formula	space group	case	functional	remark	net spin moment of the cell [μB]	largest spin moment on one atom [μB]
TiVO3	R3c	neutral O vacancy, 40-atom cell	GAM	-	0.000	2.286
Mo2ZrO8	C2/m	Ta-on-Mo substitution (Ta(Mo)), 1 of 8 replaced	rVV10	-	1	0.590
MgSn3Zn4O8	Pm	F substituting for O (site 8 of 8), 1 in 16	B3PW91	doubtful	0.500	0.043
tetragonal WBaO4	-	Ru-on-W substitution (Ru(W)), 1 of 8 replaced	BLYP	-	2.003	1.054
C40 CrSi2	P6222	Cd substituting for Si, 1 in 18	r2SCAN meta-GGA	-	2	0.874
WCaO4	C2/c	Nb-on-W substitution (Nb(W)), 1 of 4 replaced	optPBE-vdW	-	1	0.143
Sn2BaCs2Te4	C2/m	neutral antisite Sn on the Te sublattice (Sn(Te)) (7-fold site), supercell size: 27 atoms	TASK	-	2	0.749
CsY2F7	Cmmm	O substituting for F (site 2 of 3), 1 in 21	AM05	-	1	0.727